DFT results

- the reaction Al(CH3)2Cl* → Al(CH3)2* + Cl* on Al/Ir-terminated IrAl(110) precovered with 2.9 PF3 per nm², 1.02 nm² cell: optB88-vdW//rev-vdW-DF2 (remark: the same calculation in rev-vdW-DF2 missed its lab check on clean surfaces' barriers; no saddle was found on the path) barrier along the proposed path, relative to the gas-phase reactant -1.28 eV
- the reaction Ru(CH2CHCHCH2)(CO)3* → Ru(CO)3* + CH2CHCHCH2* on Ru(0001) precovered with 10.1 H per nm², 1.59 nm² cell: rev-vdW-DF2 (remark: this method missed its lab check on clean surfaces' barriers; the barrier may be too high, as the path starts above the reactants' lowest state; the search may have missed a lower arrangement of the layer; no saddle was found on the path) barrier along the proposed path, relative to the gas-phase reactant -2.59 eV, highest energy along the proposed pathway minus the clean-surface value, both relative to the gas phase 1.32 eV
- reaction HCl* → Cl* + H* on Si/Ti-terminated C54-TiSi2(131) (axes a < b < c): RPBE//rev-vdW-DF2 (remark: no saddle, as the path falls straight to the products; a reactant or product has no intact minimum) barrier along the proposed path, relative to the gas-phase reactant 0.27 eV
- the reaction RhCl(PF3)2* → RhCl(PF3)* + PF3* on Rh(211) precovered with 4.5 Si per nm², 1.78 nm² cell: RPBE//rev-vdW-DF2 (remark: no saddle, as the path falls straight to the products; further bonds break past the saddle) barrier along the proposed path, relative to the gas-phase reactant -2.25 eV
- the reaction MoO2I2* → MoO2I* + I* on Mo(321) precovered with 16.2 B per nm², 1.11 nm² cell: rev-vdW-DF2 (remark: this method missed its lab check on clean surfaces' barriers; the search may have missed a lower arrangement of the layer; no saddle was found on the path) barrier along the proposed path, relative to the gas-phase reactant -3.58 eV, highest energy along the proposed pathway minus the clean-surface value, both relative to the gas phase 3.30 eV
- the reaction RuF5* → RuF4* + F* on Ru/Si-terminated CsCl-type RuSi(110) precovered with 10.3 F per nm², 0.97 nm² cell: rev-vdW-DF2 (remark: this method missed its lab check on clean surfaces' barriers; the layer has a lower arrangement that the search missed; the surface itself rearranges; counts from the reactant's rearranged layer; the top may be too high, as its layer is in a higher form than the reactant's; the search may have missed a lower arrangement of the layer; may include a further rebuilding of the surface; the layer is metastable; any barrier to entering the layer is left out; no saddle was found on the path) barrier along the proposed path, relative to the gas-phase reactant -3.70 eV
- AlI3(ad) → AlI2(ad) + I(ad) on Al/Ni-terminated NiAl(110) precovered with 22.4 × 10¹⁴ Ni atoms/cm², surface cell area 0.94 nm²: r2SCAN+rVV10//rev-vdW-DF2 (remark: the same calculation in rev-vdW-DF2 missed its lab check on clean surfaces' barriers; may include the slab's own magnetism; no saddle was found on the path; a reactant or product has no intact minimum) barrier along the proposed path, relative to the gas-phase reactant -3.94 eV
- Cl elimination from adsorbed AlCl3 to adsorbed AlCl2 on Al-terminated Al3Ta(110) already carrying 8.6 Cl/nm², surface cell area 1.4 nm²: RPBE//rev-vdW-DF2 (remark: the layer has a lower arrangement that the search missed; the barrier may be far too high, as the path may not begin at the reactant's lowest pose; the surface itself rearranges; may include a further rebuilding of the surface; no saddle, and the path may rise further) barrier along the proposed path, relative to the gas-phase reactant 3.08 eV
- dissociation of adsorbed HI into adsorbed H and I on Ir(111) with 2.9 preadsorbed CH2CHCH2 per nm², surface cell area 1.03 nm²: optB88-vdW//rev-vdW-DF2 (remark: the same calculation in rev-vdW-DF2 missed its lab check on clean surfaces' barriers; any barrier to entering the layer is left out; no saddle, as the path falls straight to the products) barrier along the proposed path, relative to the gas-phase reactant -0.63 eV
- the reaction SiCl4* → SiCl3* + Cl* on Sc/Si-terminated ScSi(010) (axes c < a < b): rev-vdW-DF2 (remark: this method missed its lab check; it probably has a faster way to split; no saddle, as the path falls straight to the products; a reactant or product has no intact minimum) barrier along the proposed path, relative to the gas-phase reactant -0.44 eV